Simulation summary

tetragonal Cs2GeI2Cl4 in I4/mmm was studied in r2SCAN+rVV10, where its hole effective mass m_h* in the (001) plane equals 2.0 m_e and its hole effective mass along c equals 0.85 m_e.